Calculated properties

La2CoGeO6 (P21/c), at 600 K / r2SCAN+U / median mean free path of heat-carrying phonons: 16 nm / median heat-carrier speed: 2.9 km/s / κ-weighted median phonon relaxation time: 5.1 ps
CuZn(SO4)2 (#14) / r²SCAN / S a-axis RMS displacement at 298 K: 0.075 Å / rms vibrational amplitude of S in the b direction at 298 K: 0.070 Å / S c-axis RMS displacement at 298 K: 0.074 Å / O a-axis RMS displacement at 298 K: 0.104 Å / rms vibrational amplitude of O in the b direction at 298 K: 0.101 Å / O c-axis RMS displacement at 298 K: 0.096 Å
Cu3PSe2S2 (#31) / r²SCAN / refractive index na (E ∥ a): 3.109 / refractive index nb (E ∥ b): 3.219 / index of refraction for c-polarized light: 3.245
Li2U3O7(PO4)2 (I41/amd) / r²SCAN / optical permittivity ε_opt: 3.14 / ionic dielectric constant: 4.93 / refractive index n: 1.77 / birefringence δ: 0.104 / sub-bandgap reflectance: 0.078 / electronic part of the polarisability (αel): 32.0 Å³ per formula unit
Mo5B3 (#140) / r²SCAN / Mo root mean square displacement (1D RMSD) at 298 K: 0.051 Å / B root mean square displacement (1D RMSD) at 298 K: 0.068 Å
SnGeTe2 (R-3m) / HSE06 with spin–orbit coupling / undoped a-axis Seebeck coefficient at room temperature: 201 μV/K / undoped a-axis Seebeck coefficient at 600 K: 144 μV/K / undoped a-axis Seebeck coefficient at 900 K: 85 μV/K / Seebeck coefficient along c at zero doping and T = 300 K: -121 μV/K / Seebeck coefficient along c at zero doping and T = 600 K: -19 μV/K / Seebeck coefficient along c at zero doping and T = 900 K: -10 μV/K
ZnSeF (#5) / r²SCAN (remark: without LO-TO splitting) / highest Γ-point phonon frequency: 501 1/cm
BaGa2SiS6 (P1) / r²SCAN / centre wavenumber of the strongest Raman band: 309 1/cm / percentage share of the strongest Raman line in the spectrum's area: 35 / scattering efficiency of the strongest Raman line: 720 ×10⁻⁹ per cm per sr / total Raman efficiency S_tot: 2100 ×10⁻⁹ per cm per sr / average electronic permittivity εel: 5.09